Calculated properties

crystal	space group	case	functional	remark	surface energy σ [J/m2]
Fr4TlBr5	I4	(110) surface, 16.0 Å film	LAK	doubtful: it includes the strain energy of another functional's geometry	0.18